Simulation summary

Formula & Symmetry & Case & Method & Result \\
\hline
WNbLiO$_6$ & P-42$_1$m, tetragonal & - & HSE & calculated E$_g$ (direct) 4.01 eV; mass density 6.21 g/cm3 \\
CrMnSe$_2$ & C2/m, monoclinic & - & HSE & calculated E$_g$ (direct) 1.80 eV \\
normal spinel SnMg$_2$O$_4$ & - & - & r²SCAN & calculated E$_g$ (direct) 2.73 eV \\
Bi$_2$LuO$_4$Br & P4/mmm, tetragonal & - & HSE & calculated E$_g$ (direct) 2.78 eV \\
Hg$_4$AgO$_4$F & P-1, triclinic & - & HSE & calculated E$_g$ (direct) 2.15 eV \\
CrFeBr$_4$ & P2$_1$2$_1$2, orthorhombic & - & r2SCAN+U+rVV10 & calculated E$_g$ (direct) 1.44 eV \\
ZrOF2 & Imma & - & GGA-PBE & calculated E$_g$ (direct) 4.45 eV \\
Si4H9Cl5 & P1 & - & r2SCAN+D4 & calculated E$_g$ (direct) 5.10 eV \\
Y$_4$Ce$_3$O$_{12}$ & P-1, triclinic & no spin & r²SCAN & calculated E$_g$ (direct) 2.32 eV \\
chalcopyrite BeCN$_2$ & - & - & HSE & calculated E$_g$ (direct) 5.18 eV \\
VCuF$_7$ & Cmcm, orthorhombic & - & r2SCAN+U & calculated E$_g$ (direct) 1.18 eV \\
BaLuCuSe3 & Cmcm & - & r²SCAN & calculated E$_g$ (direct) 1.44 eV \\
CrMg$_2$H$_8$ & I-42m, tetragonal & - & r²SCAN & calculated E$_g$ (direct) 2.37 eV \\
BiLi$_4$S$_2$Br$_3$ & R-3m, rhombohedral & - & HSE & calculated E$_g$ (direct) 2.66 eV \\
CuK$_2$CsO$_2$ & I4/mmm, tetragonal & - & HSE & calculated E$_g$ (direct) 3.05 eV \\
orthorhombic Y2TiO5 & Pnma & - & HSE & calculated E$_g$ (direct) 5.40 eV; mass density 4.76 g/cm3; ΔE vs. competing phases -29 meV atom⁻¹ \\